bare amorphous InGaZnO4, Si atom (in C6H18N3Si; bonded to 3 N, and to O of the surface) of reacted SiH(NMe2)3 (split into C6H18N3Si (on O and Zn) and H (on Ga)), coverage 0.86 per nm² by PBEsol ΔSCF on r2SCAN+rVV10 geometries (remark: not checked against measurements; one small patch, and a learned potential made the glass; other products may be lower) → core-level Si 2p3/2 binding-energy shift (relative to Si bonded to H and 3 N in gaseous SiH(NMe2)3) 1.22 eV
SiClF(ads) → SiCl(ads) + F(ads) on Si-terminated CoSi₂(111) by RPBE//rev-vdW-DF2 (remark: not checked against measurements) → reaction energy with each species adsorbed separately 0.04 eV
N occupying the oxygen site in amorphous 2:3:1 In-Ga-Zn oxide, average over sites, Fermi energy at the conduction band bottom, with respect to ½N₂ and ½O₂ by HSE06 hybrid DFT (remark: a learned potential made the glass; not checked against measurements, and a related check on crystals missed) → formation energy in charge state +1 5.62 eV, formation energy in charge state -1 3.56 eV
freestanding ZnO thin film with (101̄0) orientation and 6 cation layers derived from the wurtzite structure (P63mc), 2×1 in-plane cell, uptake of 5 H₂O per face per 34 Å² by one-shot HSE06 on r2SCAN+rVV10 orbitals and geometries (remark: not checked against measurements; some molecules are loosely bound and turn easily; sensitive to the arrangement of H; the k-mesh can miss a band edge) → VBM depth below the mean vacuum level of the two faces 7.42 eV, average electron affinity (EA) of the top and bottom surfaces 4.51 eV, calculated band gap (counting any surface states) 2.91 eV
methylated amorphous SiO2 (a model of SiOCH), with 2.8 Si-CH3 and 1.4 OH per nm², reaction C-H* + RuO4 → C-(RuO4·H)* at a full inhibitor layer of butyl(dimethylamino)dimethylsilane (bound by SiMe2(nBu)(NMe2) + H* → SiC6H15* + C2H7N; 0.7 per nm²), 1.45 nm² cell, gas at 10 Pa by transition-state theory on optB88-vdW//r2SCAN+rVV10 (remark: not checked against measurements; one patch of a glass that a learned potential made; the slab may have a lower form; with estimated vibrations) → decadic logarithm of the rate coefficient in s⁻¹ for reaction out of the adsorbed state at 250 °C -0.2
gas-phase reaction Al(C2H5)F2 → Al(CH2)F2 + CH3 by optB88-vdW//PBE0-D3(BJ) (remark: not checked against measurements) → ΔHr(T = 298 K) 337.5 kJ mol⁻¹
reaction Rh(MeCp)(chd)* + O* → Rh(cyclo[CH2CHCHCHCHCH])(MeCp)* + OH* on Rh(211), chd: 1,3-cyclohexadiene by rev-vdW-DF2 (remark: this method puts whole depositions too far uphill; a bond is so stretched that an adsorbate may be little more than its pieces) → reaction energy with each species adsorbed separately -2.21 eV
aqueous oxidation of the Si-Ge bond of Si(GeH3)(OH)2-GeH3 (a cluster model of SiGe) by peracetic acid with HF, stepwise oxidation mechanism, with 3 additional explicit waters, etchant as a preformed complex at 1 M by LC-ωPBE-D3(BJ)/SMD//B3LYP-D4 (remark: this method missed its lab check) → complexation free energy at 25 °C (reactant complex minus separated reactants) 10.8 kJ mol⁻¹, G(TS1) − G(separated reactants) for Si–O bond formation with H transfer at 25 °C 69.7 kJ mol⁻¹, ΔGIM relative to the sum of the isolated reactants (adduct intermediate, T = 25 °C) 56.4 kJ mol⁻¹, TS2 free energy at 25 °C referenced to infinitely separated reactants (Ge-O bond making, Si-Ge and O-O bond breaking) 97.2 kJ mol⁻¹, Gibbs free energy of the product complex relative to the separated reactants at 25 °C -468.9 kJ mol⁻¹
gas-phase dissociative ionization e⁻ + AlH(OMe)2 → AlH(OMe)⁺ + OCH3 + 2 e⁻ by ωB97M-V//ωB97X-D3(BJ) (remark: not checked against measurements) → 0 K thermochemical limit for the reaction 11.65 eV
dissociation of adsorbed SiHCl into adsorbed SiCl and adsorbed H on the Si-terminated (021) surface of C49-TiSi₂ (indexed with a < c < b) by harmonic transition-state theory on r2SCAN+rVV10//rev-vdW-DF2 (remark: the same calculation in rev-vdW-DF2 missed its lab check on barriers) → log10 of the forward rate constant in s⁻¹ at 200 °C 9.9, log10 of the forward rate constant in s⁻¹ at 300 °C 10.4, log10 of the forward rate constant in s⁻¹ at 400 °C 10.9, log10 of the reverse rate constant in s⁻¹ at 300 °C, per site at unit coverages 5.8
the transition state in the aqueous cleavage of the Si-O bond of Si(CH3)3-OSi(OH)3 (a cluster model of a silylated oxide or low-k film) by water (helped by H2SO4), 3 further explicit waters, etchant at 1 mol/L, its parts already together, direct path with no adduct; at this point: Si-O forms, Si-O breaks and H transfer by B3LYP-D4/C-PCM → r(Si–O_leaving) 1.892 angstrom, unsigned wavenumber of the imaginary mode 91 1/cm, length of the partially formed Si-O bond 2.397 angstrom, angle between the forming bond and the leaving-group bond 176 deg
unimolecular decomposition of SnCl₂(AsH₃)(g) to SnCl(AsH₃)(g) and Cl(g) by PBE0-D3(BJ)//ωB97X-D3(BJ) (remark: not checked against measurements) → D_0 3.94 eV
amorphous In-Ga-Zn-O (In:Ga:Zn = 2:2:1), Ga atom (bonded to 5 O at 1.91 to 1.98 Å), pristine, quenched model 4 by HSE06 on r2SCAN geometries (remark: such values missed their lab check; a learned potential made the glass) → ⁷¹Ga QCC (C_Q) -15.2 MHz
reaction Ru(C6H6)(chd)* → Ru(C6H6)* + chd* on Ru(0001) precovered with 5.0 O per nm², 1.59 nm² cell, chd: 1,3-cyclohexadiene by harmonic transition-state theory on r2SCAN+rVV10//rev-vdW-DF2 (remark: the same calculation in rev-vdW-DF2 missed its lab check on clean surfaces' barriers; the path may rise further; any barrier to entering the layer is left out; only an estimate, as no saddle converged; may be too fast, as any rise to the separated fragments isn't counted) → log10(sr) at 300 °C, with sr the reactive sticking coefficient without blocking by the layer 0.0
clean GaN(101̄0) surface, etch step COF2(g) → COF (on 1 Ga and 1 N) + F (on 1 Ga) (COF2 breaking its C-F bond), lateral cell size: 0.99 nm² by rev-vdW-DF2//r2SCAN+rVV10 (remark: not checked against measurements) → ΔE (separated reactants → product) -3.41 eV
rutile TiO2 (P42/mnm), W on Ti's site, charge +1, spin 1/2, about D2h symmetry by r2SCAN on HSE06 geometries → summed spin population Σρ(O) 0.12 electrons, summed spin population Σρ(Ti) 0.34 electrons, summed spin population Σρ(W) 0.53 electrons
polar o-phase of ZrO₂ (space group Pca2_1) doped with Mo at 6.25% of cation sites and charge-balanced by vacancies on 3.12% of cation sites, stress-free, single Zr₂₉Mo₂O₆₄ special quasirandom structure, lowest-barrier path found without constraints for polarization reversal in 32 formula units by DFT-LDA (remark: not checked against measurements) → polarisation switching barrier 21.8 meV per formula unit
Cu(111) slab with a single Pt-for-Cu substitution at 2.1 Å depth by r2SCAN+rVV10 on rescaled rev-vdW-DF2 geometries (remark: the same calculation in rev-vdW-DF2 missed its lab check on pure metals) → E_sub (Pt replacing Cu, solid Pt and Cu as references) -0.51 eV, ΔE_seg (this site minus the equivalent site at 4.1 Å depth) 0.15 eV
neutral complex [FeF₃(H₂O)₃] in water, sextet state, octahedral geometry by ωB97M-V/SMD//B3LYP-D4 with no outer waters → lowest Fe–F WBI 0.41, highest Wiberg bond index (WBI) between Fe and F 0.42, Fe–OH2 Wiberg bond index 0.16
rutile TiO₂, (101) film strained 25% of the way to the lattice of WO2, space group P1, the ideal rutile cell's axes by PBEsol on r2SCAN+rVV10 geometries (remark: this method missed its lab check; its symmetry isn't settled) → ε∞ along a 7.13, b-axis optical permittivity 7.23, electronic (ion-clamped) permittivity along c 8.81
3C-SiC (F4̄3m), Cr_{Si} defect, neutral defect with 2 unpaired electrons, concentration 1 × 10²⁰ cm⁻³ by r2SCAN + T-matrix and Boltzmann transport (remark: this method missed its lab check; leaves out scattering by the defect's spin or reorientation; may not be converged in the phonon mesh) → phonon thermal conductivity at room temperature with the defect's mass mismatch but unchanged force constants 341 W/(m K), lattice thermal conductivity κL at room temperature including only the force-constant perturbation of the defect 376 W/(m K)
bond-breaking step that turns adsorbed CH₃N(CH₂)CH₂CH₂N(CH₃)CH₃ into adsorbed CH₃N(CH)CH₂CH₂N(CH₃)CH₃ plus hydrogen adatom on Al/Ni-terminated NiAl(110) by rev-vdW-DF2 → length of the breaking C-H bond in the transition state 1.77 angstrom, abs(ν_imag) at the TS, rigid slab 787 1/cm, total net Bader charge of the adsorbed species in the TS geometry -1.16 e, zero-point energy correction to the forward activation energy -0.18 eV
the gas-phase reaction As(NMe2) → As + NMe2 by a collision-limit estimate on PBE0-D3(BJ) (remark: not checked against measurements; a ground state's spin is unsure) → log₁₀ of the upper-bound high-pressure-limit rate coefficient in s⁻¹ at 200 °C -6.0, log₁₀ of the upper-bound high-pressure-limit rate coefficient in s⁻¹ at 300 °C -2.0, log₁₀ of the upper-bound high-pressure-limit rate coefficient in s⁻¹ at 400 °C 0.8
the reaction SiHF2* → SiHF* + F* on Si-terminated tetragonal WSi2(112) by r2SCAN+rVV10//rev-vdW-DF2 (remark: not checked against measurements; the surface itself rearranges) → reaction energy with each species adsorbed separately -0.34 eV